- Ga$_{2}$AlP$_{2}$Sb (010) (Cm, #8), t$_{film}$ = 8.0 Å: DFT-HSE06 IP 5.62 eV
- Hf$_{3}$Si$_{2}$ (P4/mbm, #127), Li substitutional on Si (Li$_{\mathrm{Si}}$), 1 in every 12 substituted: DFT-r2SCAN electronic DOS in a window of about ±0.4 eV centered on the Fermi energy 0.661 states/eV per atom
- Ca4Zn3Sn (R-3m): PET-MAD-S 1.6 (machine-learned potential) second-order elastic constant C$_{44}$ 20.99 GPa, Poisson's ratio (Voigt–Reuss–Hill average) 0.230, polycrystalline P-wave velocity 4.129 km s⁻¹, transverse elastic wave velocity in the polycrystal 2.446 km s⁻¹, Θ$_{D}$ (elastic) 274.0 K
- HfGe2SiO8 (C2/m), neutral O vacancy (next to 2 Ge and 1 Si), 24-atom cell, from the pure elements: MACE-MPA-0 (machine-learned potential) E$_{f}$ 4.24 eV
- CdZnSn$_{2}$As$_{4}$ (I-4, #82): DFT-HSE06 calculated largest gap near E$_{F}$ 0.588 eV, calculated gap between the highest occupied and lowest unoccupied levels 0.588 eV
- Sr$_{2}$Ga$_{3}$ (Cmcm, #63): DFT-PBEsol electronic DOS in a window of about ±0.4 eV centered on the Fermi energy 0.603 states/eV per atom, isotropic shear modulus μ (Hill approximation) 27.57 GPa, Young's modulus E in the Hill approximation 67.05 GPa, Poisson's ratio (Voigt–Reuss–Hill average) 0.216, polycrystalline P-wave velocity 4.017 km s⁻¹, transverse elastic wave velocity in the polycrystal 2.417 km s⁻¹
- RbAlS$_{2}$ (Ama2, #40): HSE12+SOC (remark: doubtful) harmonic mean of the directional hole effective masses 2.323 m₀
- Ba$_{2}$CoZnN (P4/mmm, #123): DFT (LDA) electronic DOS in a window of about ±0.4 eV centered on the Fermi energy 0.651 states/eV per atom